We ran r2SCAN+rVV10 on Cs2GaIBr6 (C2/c) and found that its density ρ is 4.15 g/cm³ and its atomisation energy per atom is 2.77 eV per atom.

When Ba2OTe (P4/nmm) is calculated with r2SCAN, the density ρ is 5.37 g/cm³, the formation energy with respect to competing phases is -46 meV per atom and the atomisation energy per atom is 4.78 eV per atom.

When otavite (CdCO3) is calculated with r2SCAN, the density ρ is 4.98 g/cm³, the formation energy with respect to competing phases is -186 meV per atom and the atomisation energy per atom is 4.95 eV per atom. In the lab, it shows a density of 4.96 g/cm³ (otavite, synthetic).

When FeHF4 (Imma) is calculated with r2SCAN+U, the density ρ is 3.73 g/cm³ and the formation energy with respect to competing phases is 80 meV per atom.